Simulation summary

RPBE//r²SCAN+rVV10 run on bare Ru(0001), butyl(dimethylamino)dimethylsilane adsorbed, 1.01 nm² cell (remark: not checked against measurements; crowded by its periodic images) finished: non-dissociative adsorption energy (negative if bound) = 0.98 eV
PBEsol ΔSCF on HSE06 geometries run on amorphous Al2O3 on amorphous InGaZn4O7, added N atom (bonded to 1 O at 1.50 Å, 2 Al at 1.88 to 1.94 Å and 1 Zn at 2.19 Å; 2.1 Å into the amorphous Al2O3 from the interface) at an O vacancy with 2 N in place of 2 O beside it (charge +2; 1.2 Å into the amorphous Al2O3 from the interface) in a stack (remark: atoms' shifts narrowly missed their lab check; one small model of the interface; includes a wider rearrangement of the stack) finished: N 1s BE vs. amorphous InGaZn4O7 VBM (calibrated to one measured line) = 397.26 eV
r²SCAN+rVV10 run on clean tungsten (110) surface, reaction [C4H3N]H* + HfCl4 → [C4H3N]HfCl3* + HCl at a full inhibitor layer of pyrrole (bound by pyrrole → C4H4N* + ½ H2; 4.7 per nm²), cell footprint 1.48 nm² finished: Bader charge of the reacting N atom at the transition state = -1.18 e, Bader charge of the reacting H atom at the transition state = 0.12 e, Bader charge of the reacting Hf atom at the transition state = 2.41 e, Bader charge of the reacting Cl atom at the transition state = -0.66 e
B2GP-PLYP-D3(BJ)//ωB97X-D3(BJ) run on gas-phase dissociative ionization e⁻ + SiBr(NMe2) → SiBr + NMe2⁺ + 2 e⁻ (remark: not checked against measurements; a ground state's spin is unsure; the ion is taken intact, though it has a lower isomer) finished: thermochemical reaction threshold ΔE(0 K) = 12.81 eV
PBE0-D3(BJ) on r²SCAN+rVV10 geometries run on amorphous SiCN:H dielectric whose H atomic fraction is 39% (represented by Si36N22C28H54), reaction Si-N + H2 → Si-H + H-N of one molecule with one Si-N bond, at one 1.75 Å bond chosen for its low-energy transition state, attacked Si coordinated by 2 N and 2 C, leaving N by 1 H and 2 Si at 108° and 115° to that bond (remark: the glass is a bond-switching model) finished: calculated Eg(Γ) before the molecule arrives = 5.46 eV, calculated Eg (supercell, Γ, pre-reaction complex) = 5.48 eV
rev-vdW-DF2 run on subsurface interstitial O under the Al/Ir-terminated IrAl(110) surface, the most weakly bound atom of an adsorbed layer of 5.9 O atoms/nm² (3 per cell), with the others left on the surface, most stable site 2.15 to 4.3 Å deep (remark: a whole plane shifted sideways, so it may depend on the slab's size) finished: vertical offset of O above the highest atoms of the clean substrate = -3.52 Å, d_min(O–Al) = 1.85 Å, d_min(O–Ir) = 2.05 Å, distance from O to its nearest O neighbor in the adlayer = 4.90 Å, net Bader charge of O = -1.41 e
r²SCAN on r²SCAN+rVV10 geometries run on amorphous SiCN:H dielectric whose H atomic fraction is 21% (represented by Si46N32C26H28), one Xe atom, bottleneck in one cell, ring of 11 Si + 5 C + 6 N, center 1.83 Å from the closest atom of the pristine glass, closest contact d(Xe–H) = 2.49 Å (remark: not checked against measurements; the glass is a bond-switching model; counted from a lower form of the glass) finished: energy barrier for diffusion along the easiest path through the glass (highest point minus lowest-energy site) = 1.83 eV
HSE06 on r²SCAN geometries run on a-In–Ga–Zn–O with cation ratio In:Ga:Zn = 1:3:6, O atom (neighbours Ga at 1.94 Å (which has 5 O), Zn at 1.95 Å (3 O), Zn at 2.05 Å (5 O), In at 2.23 Å (6 O); 3.09 Å from the defect) at an O vacancy (charge +1; the missing O was bonded to 1 Ga and 3 Zn; nearest metals Zn at 1.8 Å, Zn at 2.1 Å, Zn at 2.3 Å, Ga at 2.7 Å and Zn at 2.9 Å) (remark: not checked against measurements; a learned potential made the glass; this form is never the stable one in HSE06) finished: Fermi contact coupling A_iso of ¹⁷O = -37.6 MHz, ¹⁷O hyperfine principal value (smallest in magnitude) = -29.3 MHz, ¹⁷O hyperfine principal value (intermediate in magnitude) = -29.6 MHz, principal ¹⁷O hyperfine coupling constant of largest magnitude = -54.0 MHz
HSE06 on r²SCAN geometries run on InGaZnO4 in a low-density amorphous state at 5.24 g/cm³, O atom (neighbours Ga at 1.83 Å (which has 4 O), Zn at 1.97 Å (3 O), In at 2.13 Å (5 O); 3.14 Å from the defect) at an O vacancy (charge +1; the missing O was bonded to 1 In, 1 Ga and 1 Zn; nearest metals Ga at 1.5 Å, Zn at 2.0 Å, In at 2.4 Å, Zn at 3.0 Å and In at 3.6 Å) (remark: not checked against measurements; a learned potential made the glass; this form is never the stable one in HSE06) finished: Fermi contact coupling A_iso of ¹⁷O = -57.5 MHz, ¹⁷O hyperfine principal value (smallest in magnitude) = -45.1 MHz, ¹⁷O hyperfine principal value (intermediate in magnitude) = -45.4 MHz, principal ¹⁷O hyperfine coupling constant of largest magnitude = -82.2 MHz
ωB97M-V//PBE0-D3(BJ) run on gas-phase reaction [ZnCl(OtBu)]2 → 2 ZnCl(OtBu) (remark: not checked against measurements) finished: dissociation enthalpy ΔH at 298 K = 199.6 kJ/mol, Gibbs free energy change of the reaction at 298 K and 1 bar = 145 kJ/mol, Gibbs free energy change of the reaction at 500 K and 1 bar = 104 kJ/mol, Gibbs free energy change of the reaction at 700 K and 1 bar = 64 kJ/mol
DFT-PBEsol run on interstitial H in a stack of orthorhombic Hf0.5Zr0.5O2 between W(001) electrodes with 6.0 more O per nm², outer atomic plane of the electrode at interface 1, 7.5·10¹³ per square centimeter (remark: one site in one model) finished: Bader charge on H = -0.41 e
DFT (LDA) run on polar orthorhombic (Pca21) Hf0.5Zr0.5O2 with Ti on 25% of the cation sites, stress-free, one quasi-random Hf12Zr12Ti8O64 cell (remark: not checked against measurements) finished: average high-frequency dielectric constant ε∞ = 5.95